DFT results

crystal	symmetry	theory	remark	energy of mixing from Li2O and K2O in the Fm-3m structure [meV/atom]
ordered K₀.₂₅Li₁.₇₅O	P-43m, no. 215	DFT-HSE06	doubtful: the cell and its end members may not have kept one structure	233.1